{"compound": "4H-carborundum", "system": "Li_C center, 4H, C k site, -1 charge state, off-center Li, resembling a vacancy–interstitial pair", "method": "hybrid DFT (HSE06)", "remark": "from a small supercell, whose images affect the defect strongly", "distance from Li to C (the nearest C among the neighbors of Li and of its starting site) [Å]": 1.99, "stretching force constant between Li and C (the nearest C among the neighbors of Li and of its starting site) [eV/Å²]": 3.0, "distance from Li to C (the 2nd to 3rd nearest C among the neighbors of Li and of its starting site) [Å]": 2.03, "stretching force constant between Li and C (the 2nd to 3rd nearest C among the neighbors of Li and of its starting site) [eV/Å²]": 2.1, "distance from Li to Si (the 2 nearest Si among the neighbors of Li and of its starting site) [Å]": 2.16, "stretching force constant between Li and Si (the 2 nearest Si among the neighbors of Li and of its starting site) [eV/Å²]": 6.3}
{"compound": "Mg-doped InP (F-43m, 7.3×10²⁰ cm⁻³, 3.7% of In sites substituted)", "system": "regular array of uncharged dopant atoms, r2SCAN+rVV10-optimized cell of the undoped host, spin-orbit effects omitted", "method": "HSE06 on r2SCAN geometries", "remark": "this method missed its lab check", "calculated change in the band gap (undoped host with as many holes in jellium) [eV]": -0.012, "rise of the absorption edge (undoped host with as many holes in jellium) [eV]": 0.377, "optical effective mass (undoped host with as many holes in jellium) [m_e]": 0.496, "unscreened plasma energy (undoped host with as many holes in jellium) [eV]": 1.42}
{"compound": "Σ = 17 (334)[11̄0] symmetrical tilt boundary in CsCl-type NiAl", "method": "RPBE", "remark": "not checked against measurements", "grain boundary energy [J/m²]": 0.912}
{"compound": "one Bi atom on free-standing monolayer 1H-MoS2 with three empty S columns about one ring", "method": "r2SCAN+rVV10", "remark": "not checked against measurements; leaving the opening costs more", "barrier to pass through the sheet from where it lands [eV]": 2.22}
{"compound": "amorphous SiOCN with 11% H (modelled as Si40O40N18C10H14)", "system": "reaction Si-C + H2 → Si-H + H-C of one molecule with one Si-C bond, at one 1.98 Å bond picked for a low transition state, with the attacked Si bonded to 2 O, 1 N and 1 C, and the leaving C to 2 H and 2 Si at angles of 97°, 109° and 140° to the bond", "method": "r2SCAN on r2SCAN+rVV10 geometries", "remark": "the same calculation in r2SCAN+rVV10 missed its lab check on reaction energies; the glass is a bond-switching model", "reaction energy (from the free gas and the empty glass, negative if favourable) [eV]": -1.96}
{"compound": "tetragonal lead titanium oxide", "space_group": "P4mm, no. 99", "system": "Ta_Pb center", "method": "r2SCAN with HSE06 band edges", "remark": "a further charge may be stable", "highest stable charge [e]": 3, "lowest stable charge [e]": 1}
{"compound": "bare ruthenium (0001) substrate", "system": "band of the Mo-Cl stretch of Cl bonded to Mo (mixed with the Ru-O stretch of O bonded to Mo and Ru; one mode per cell) at the reacting site after the step MoO2Cl2 → MoO2Cl* + Cl*, A_cell = 1.0 nm²", "method": "DFT-PBEsol", "remark": "the product may have lower forms", "mean length of the stretching bonds [Å]": 2.253}
{"compound": "two-atom system of uncharged Ba and W in free space", "system": "lowest-energy state found, with respect to the isolated atoms", "method": "scalar-relativistic PBE0", "remark": "not checked against measurements", "interaction energy (0.9 Å apart) [eV]": 500.0, "interaction energy (1 Å apart) [eV]": 317.2, "interaction energy (1.1 Å apart) [eV]": 204.0}
{"compound": "amorphous phase of In-Ga-Zn-O with 5:1:3 cation stoichiometry", "system": "In atom (neighbours O at 2.00, 2.15, 2.19, 2.20 and 2.26 Å; nearest metal Zn at 2.92 Å; 2.2 Å from the defect) at an O vacancy (charge +1; the missing O was bonded to 3 In and 1 Zn; nearest metals Zn at 1.8 Å, In at 2.2 Å, In at 2.3 Å, In at 2.5 Å and In at 3.6 Å)", "method": "LAK on r2SCAN geometries", "remark": "not checked against measurements; a learned potential made the glass; it may ionize in a larger cell; the isotropic part lacks core polarization; this form is never the stable one in HSE06", "isotropic ¹¹⁵In hyperfine coupling [MHz]": 503, "principal ¹¹⁵In hyperfine value (smallest in size) [MHz]": 464, "principal ¹¹⁵In hyperfine value (middle in size) [MHz]": 469, "principal ¹¹⁵In hyperfine value (largest in size) [MHz]": 575}
{"compound": "IGZO", "space_group": "R3m, no. 160", "system": "Nb_Ga center", "method": "r2SCAN with HSE06 band edges + a polaron self-interaction correction", "remark": "such peaks were too low in GaN", "emission peak if radiative (hole capture at charge +1) [eV]": 1.95}
{"compound": "hydroxylated α-Al₂O₃(0001) slab carrying 15.3 bridging OH groups per square nanometer of surface", "system": "surface Al atom (bonded to 5 O; 1.4 Å below the adsorbate-free surface's top heavy atom) beside intact adsorbed MoF6, adsorbate coverage of 0.73 per nm²", "method": "r2SCAN+rVV10", "remark": "a bond of the surface opens", "shortest bond length Al-O [Å]": 1.79, "longest bond length Al-O [Å]": 1.89}
{"compound": "CuAl", "space_group": "C2/m, no. 12", "system": "Cuᵢ center, angle between the a and c axes of 125°", "method": "PBEsol + dilute-defect thermodynamics", "remark": "not checked against measurements", "effective formation energy at low temperature (stoichiometric crystal) [eV]": 0.52}